Computed values

When orthorhombic CoNiB [Ima2] ((001) biaxial strain, ε = +1.6%) is calculated with PBEsol, the lattice constant a is 4.224 Å, the lattice constant b is 4.995 Å, the lattice constant c is 4.850 Å, the density is 8.338 g/cm³, the mean distance to the nearest neighbour is 2.104 Å and the shortest distance from Co to its first shell of neighbours is 2.098 Å.